Calculated properties

ZnPd$_{4}$Sc$_{2}$Y(11$\bar{2}$0) (#166), 6.8-Å-thick slab by r²SCAN -> N(E) within ~0.2 eV of E$_{F}$ 0.604 states/eV per atom
Ag$_{4}$Cu$_{5}$ (#139) by MACE-MPA-0 (machine-learned potential) -> elastic modulus C$_{44}$ 54.25 GPa, highest Gamma-point phonon wavenumber of the calculated cell 188.2 cm^-1, Voigt-Reuss-Hill Poisson ratio ν$_{VRH}$ 0.350, polycrystalline P-wave velocity 4.002 km s⁻¹, polycrystalline transverse sound velocity 1.924 km s⁻¹, Debye temperature from elastic wave velocities 262.6 K